| crystal | symmetry | system | functional | remark | magnetic moment per atom [μB per atom] |
|---|---|---|---|---|---|
| B1 CrN | - | - | rSCAN | not the ground state | 1.39 |
| Gd2O3 | P6/mmm | - | DFT (PBE) | - | 2.80 |
| cubic La2NiSnO6 | Fm-3m, #225 | under 10 GPa pressure | r2SCAN+rVV10 | - | 0.20 |
| monoclinic Mg2CrMnF10 | P2_1/c, #14 | - | PBE+U | - | 0.50 |
| tetragonal TiTaRuCo | P4mm, #99 | +3% isotropic strain within the (110) plane | DFT (PBE) | doubtful | 0.40 |
| tetragonal Ca2ZrRuO6 | I4/m, #87 | under 1.5 GPa pressure | DFT (PBEsol) | - | 0.20 |
| Heusler MnRu2Si | - | (001)-plane biaxial strain: +3%, cell clamped out of plane | DFT (r2SCAN) | - | 0.78 |
| triclinic LiMn8O16 | P1, #1 | - | DFT (r2SCAN) | - | 1.00 |